brownmillerite-type Ca$_2$Al$_2$O$_5$, Sb incorporated on the Ca sublattice (Sb$_{Ca}$), 1/8 substitution | HSE06 hybrid DFT | lattice parameter a 14.26 angstrom | b-axis lattice constant 5.458 angstrom | c lattice constant 5.312 angstrom | average nearest-neighbor distance at the 7-coordinate dopant site 2.560 angstrom | change in average atomic volume 1.812 %
MgZn$_2$S$_3$ (Cmc2$_1$), neutral O at an interstitial site (O$_{i}$), 48-atom simulation cell, with respect to the elemental phases | HSE06 hybrid DFT (remark: doubtful: it includes the strain energy of another functional's geometry) | ΔE$_f$ -0.50 eV
Ni$_3$Cu$_4$ (I4/mmm) | r2SCAN+rVV10 | density of electronic states g(E) within roughly 0.4 eV on either side of the Fermi level 0.768 states/eV per atom | spin polarization ratio near the Fermi energy -37.67 % | highest spin moment of any atom 0.678 μ_B
(1 0 1) La$_4$YSn$_3$ surface (I4/mcm), 13.9 Å thick film | HISS | theoretical band gap 0.00 eV
TaW2Mo (Fm-3m) | DFT (PBEsol) | density of electronic states g(E) within roughly 0.2 eV on either side of the Fermi level 0.408 states/eV per atom | average v$_F$ 8.059 10⁵ m/s | G$_{Hill}$ 124.7 GPa | VRH Young's modulus 326.3 GPa | elastic modulus C$_{11}$ 480.1 GPa | elastic modulus C$_{12}$ 185.5 GPa
ordered In$_{0.25}$Ga$_{0.75}$Se (Pmm2), neutral Ga-on-In antisite defect (Ga$_{In}$), supercell of 32 atoms | HSE06+D3(BJ) | theoretical maximum gap around the Fermi energy 1.152 eV | theoretical gap between the highest occupied and lowest unoccupied levels 1.152 eV
Pt2Pd8Sn (C2/m), (001) surface, 17.8 Å film | r2SCAN meta-GGA | WF 4.89 eV
(0 1 0) Li$_3$OsO$_4$ surface (C2/m), 4.3 Å thick film | HSE06 hybrid DFT (remark: not the ground state) | net magnetization 0.21 μB per atom
SrRh$_3$Zn$_2$ (P6/mmm) | LDA (VWN) | density of electronic states g(E) within roughly 0.4 eV on either side of the Fermi level 1.078 states/eV per atom
ordered Mg$_{0.5}$Zn$_{0.5}$Te (Pnma), neutral Zn vacancy (V$_{Zn}$), 32-atom simulation cell, with respect to the elemental phases | DFT (PBEsol) (remark: doubtful) | ΔE$_f$ 2.46 eV
LaNi$_2$Zn$_5$, slab cut parallel to the (010) plane, roughly 7 angstroms thick, using the ordered phase's crystallographic axes, outermost zinc atoms replaced by magnesium | r2SCAN meta-GGA | density of electronic states g(E) within roughly 0.2 eV on either side of the Fermi level 0.585 states/eV per atom
(11$\bar{2}$0) Nb$_4$AlSiC$_2$ surface (P$\bar{6}$m2), 6.3 Å thick film | HSE06 hybrid DFT | WF 3.76 eV
Zr2Ni12Si7 (P-3), Ge substituting for Si (6-fold site), 1 in 14 | HSE06 hybrid DFT | density of electronic states g(E) within roughly 0.4 eV on either side of the Fermi level 0.345 states/eV per atom
ordered Hf$_{0.5}$Zr$_{0.5}$Pt$_8$ (C2/m) | optPBE-vdW | density of electronic states g(E) within roughly 0.4 eV on either side of the Fermi level 0.833 states/eV per atom
Cd$_6$TeS$_4$Se (Cm) | PET-OMat-S (machine-learned potential) | bulk modulus B$_0$ 48 GPa
Mg$_3$Ir$_2$ZnSi$_2$ (P3m1), neutral Mg-on-Ir antisite defect (Mg$_{Ir}$) (site 2 of 2), supercell of 32 atoms | HSE06 hybrid DFT | density of electronic states g(E) within roughly 0.4 eV on either side of the Fermi level 0.158 states/eV per atom